Simulation summary

When ordered Ta₀.₅Nb₀.₅WSi₂C₄ in Cm is calculated with r2SCAN meta-GGA, the average of the 4 shortest interatomic distances from the Nb site is 2.064 angstrom.